{"compound": "S diffusion along the coincidence interface of Mo(001) with TiN(001)", "system": "domain-matched at 8:9 surface unit cells, 45° twist, TiN carrying strains of -0.7% and -0.7%", "method": "r2SCAN", "remark": "this method missed its lab check; an idealized interface", "ΔE_seg (reference: most stable solute site in bulk Mo, negative = segregation favored) [eV]": -2.79}
{"compound": "Si diffusion along the Σ19 (116)[1-10] symmetric tilt grain boundary in bcc Mo", "method": "r2SCAN", "remark": "this method missed its lab check", "ΔE_seg (reference: most stable solute site in bulk Mo, negative = segregation favored) [eV]": -1.62}